Calculated properties

| crystal | system | theory | remark | result |
|---|---|---|---|---|
| isolated Ca⁰–Ca⁰ atom pair | lowest-energy state found, zero impact parameter, as a function of c.m. collision energy | scalar-relativistic LDA | not checked against measurements | distance of closest approach (at 1000 eV) 0.4764 Å; distance of closest approach (at 3000 eV) 0.3118 Å |
| free pair of neutral aluminum and xenon atoms | lowest-energy state found, zero impact parameter, as a function of c.m. collision energy | scalar-relativistic CCSD(T) | not checked against measurements | distance of closest approach (at 1 eV) 2.509 Å; distance of closest approach (at 3 eV) 2.155 Å; distance of closest approach (at 10 eV) 1.782 Å; distance of closest approach (at 30 eV) 1.452 Å; distance of closest approach (at 100 eV) 1.084 Å; distance of closest approach (at 300 eV) 0.804 Å |
| an isolated pair of neutral Tc and Ru atoms | lowest electronic state found, head-on collision, by centre-of-mass energy | scalar-relativistic Hartree-Fock | not checked against measurements | distance of closest approach (at 10 eV) 1.621 Å; distance of closest approach (at 30 eV) 1.366 Å; distance of closest approach (at 100 eV) 1.123 Å; distance of closest approach (at 300 eV) 0.908 Å; distance of closest approach (at 1000 eV) 0.684 Å; distance of closest approach (at 3000 eV) 0.4848 Å |
| an isolated pair of neutral H and In atoms | lowest electronic state found, head-on collision, by centre-of-mass energy | scalar-relativistic ωB97M-V | not checked against measurements | distance of closest approach (at 1 eV) 1.232 Å; distance of closest approach (at 3 eV) 1.145 Å; distance of closest approach (at 10 eV) 0.970 Å; distance of closest approach (at 30 eV) 0.753 Å; distance of closest approach (at 100 eV) 0.522 Å; distance of closest approach (at 300 eV) 0.3525 Å |
| free pair of neutral oxygen and tellurium atoms | lowest-energy state found, zero impact parameter, as a function of c.m. collision energy | scalar-relativistic LDA | not checked against measurements | distance of closest approach (at 1 eV) 1.406 Å; distance of closest approach (at 3 eV) 1.368 Å; distance of closest approach (at 10 eV) 1.277 Å; distance of closest approach (at 30 eV) 1.134 Å; distance of closest approach (at 100 eV) 0.919 Å; distance of closest approach (at 300 eV) 0.685 Å |
| an isolated pair of neutral Cl and Zn atoms | lowest electronic state found, head-on collision, by centre-of-mass energy | scalar-relativistic r2SCAN | not checked against measurements | distance of closest approach (at 1 eV) 1.639 Å; distance of closest approach (at 3 eV) 1.559 Å; distance of closest approach (at 10 eV) 1.398 Å; distance of closest approach (at 30 eV) 1.188 Å; distance of closest approach (at 100 eV) 0.919 Å; distance of closest approach (at 300 eV) 0.700 Å |
| an isolated pair of neutral Sn and Tl atoms | lowest electronic state found, head-on collision, by centre-of-mass energy | scalar-relativistic r2SCAN | not checked against measurements | distance of closest approach (at 300 eV) 1.033 Å; distance of closest approach (at 1000 eV) 0.773 Å; distance of closest approach (at 3000 eV) 0.568 Å |
| free pair of neutral aluminum and krypton atoms | lowest-energy state found, zero impact parameter, as a function of c.m. collision energy | scalar-relativistic Hartree-Fock | not checked against measurements | distance of closest approach (at 1 eV) 2.496 Å; distance of closest approach (at 3 eV) 2.061 Å; distance of closest approach (at 10 eV) 1.664 Å; distance of closest approach (at 30 eV) 1.347 Å; distance of closest approach (at 100 eV) 1.000 Å; distance of closest approach (at 300 eV) 0.724 Å |
| free pair of neutral oxygen and arsenic atoms | lowest-energy state found, zero impact parameter, as a function of c.m. collision energy | scalar-relativistic LDA | not checked against measurements | distance of closest approach (at 1000 eV) 0.403 Å; distance of closest approach (at 3000 eV) 0.259 Å |
| an isolated pair of neutral Ti and Ru atoms | lowest electronic state found, head-on collision, by centre-of-mass energy | scalar-relativistic LDA | not checked against measurements | distance of closest approach (at 1 eV) 1.402 Å; distance of closest approach (at 3 eV) 1.375 Å; distance of closest approach (at 10 eV) 1.303 Å; distance of closest approach (at 30 eV) 1.179 Å; distance of closest approach (at 100 eV) 0.986 Å; distance of closest approach (at 300 eV) 0.793 Å |
| an isolated pair of neutral Co and As atoms | lowest electronic state found, head-on collision, by centre-of-mass energy | scalar-relativistic PBE0 | not checked against measurements | distance of closest approach (at 1000 eV) 0.555 Å; distance of closest approach (at 3000 eV) 0.3893 Å |
| free pair of neutral aluminum and silver atoms | lowest-energy state found, zero impact parameter, as a function of c.m. collision energy | scalar-relativistic CCSD(T) | not checked against measurements | distance of closest approach (at 1 eV) 1.806 Å; distance of closest approach (at 3 eV) 1.695 Å; distance of closest approach (at 10 eV) 1.492 Å; distance of closest approach (at 30 eV) 1.260 Å; distance of closest approach (at 100 eV) 1.003 Å; distance of closest approach (at 300 eV) 0.765 Å |